DFT results

gaseous OsOCl2, name: dichlorooxoosmium / ωB97X-D3(BJ) / Os-O distance: 1.621 Å / Os-Cl distance (center to ligand): 2.200 Å / Cl-Os-Cl angle: 113 degrees / Cl-Os-O angle: 123 degrees
gaseous OsO2F⁺, singlet, cation of: fluorodioxoosmium / ωB97X-D3(BJ) / Os-O distance (center to ligand): 1.641 Å / Os-F distance: 1.784 Å / F-Os-O angle: 125 degrees / O-Os-O angle: 111 degrees
gaseous Os(OH)2, name: dihydroxoosmium / ωB97X-D3(BJ) (remark: a ground state's spin is unsure) / Os-O distance (center to ligand): 1.843 Å / O-Os-O angle: 165 degrees
gaseous Os(OH)3⁺, triplet, cation of: trihydroxoosmium / ωB97X-D3(BJ) / Os-O distance (center to ligand): 1.792 Å / smallest O-Os-O angle: 119 degrees / largest O-Os-O angle: 122 degrees
gaseous OsO3, name: osmium trioxide / ωB97X-D3(BJ) / Os-O distance (center to ligand): 1.680 Å / O-Os-O angle: 120 degrees
gaseous OsO2Cl, name: chlorodioxoosmium / ωB97X-D3(BJ) / Os-O distance (center to ligand): 1.670 Å / Os-Cl distance: 2.199 Å / Cl-Os-O angle: 117 degrees / O-Os-O angle: 125 degrees